First-principles data

- HfMnPd14 (space group P4/mmm, tetragonal), neutral Pd vacancy (V(Pd)) (site 1 of 5), 32 atoms per supercell, pure elements as reference: DFT-PBEsol formation energy 1.67 eV
- Mg2Cd3S4Te (space group R3m, rhombohedral), neutral Cd antisite on the Mg site (Cd(Mg)) (next to 1 S and 3 Te), 40 atoms per supercell, pure elements as reference: r2SCAN+D3(BJ)-ATM formation energy 1.27 eV
- La8SbP3Te4 (space group R-3m), neutral Te vacancy (site 2 of 2), 32-atom cell, from the pure elements: MS-PBEl (remark: doubtful: it includes the strain energy of another functional's geometry) formation energy 4.05 eV
- Ca5TaN4F2 (space group Amm2, orthorhombic), neutral Ca vacancy (V(Ca)) (4-fold site), 36 atoms per supercell, pure elements as reference: DFT-r2SCAN (remark: doubtful: a missing or small moment may come from starting with too little spin, or none) formation energy 0.74 eV
- Y8CGe3Te4 (space group R-3m, rhombohedral), neutral Te vacancy (V(Te)) (site 2 of 2), 32 atoms per supercell, pure elements as reference: MACE-MPA-0 (machine-learned potential) formation energy 3.32 eV
- Y3IrRhPtZn3 (space group P3, trigonal), neutral native Rh interstitial (Rh(i)), 27 atoms per supercell, pure elements as reference: optB88-vdW (remark: doubtful: it includes the strain energy of another functional's geometry) formation energy 1.64 eV
- W2TiVO8 (space group P2/m), neutral O vacancy (next to 2 V and 1 W), 24-atom cell, from the pure elements: r2SCAN+D3(BJ) (remark: not the ground state) formation energy 6.07 eV
- HfNbTi3C5 (space group I4mm, tetragonal), neutral C vacancy (V(C)) (next to 6 Ti), 50 atoms per supercell, pure elements as reference: DFT-r2SCAN formation energy 0.99 eV